Calculated properties

Q: What does r2SCAN+DMFT at 600 K with a fixed double counting, paramagnetic give for TiPd₃Zn₂ (space group P3̄m1, #164) (double counting: fixed, bands: r2scan, kelvin: 600)?
A: The DMFT-calculated electronic gap of the paramagnet is 0.0 eV, the ratio of the DMFT effective mass to the band mass is 1.25, the largest long-time local moment (z component, paramagnetic DMFT) is 0.45 Bohr magnetons and the largest DMFT instantaneous local moment m_inst along the spin quantisation axis is 1.65 Bohr magnetons.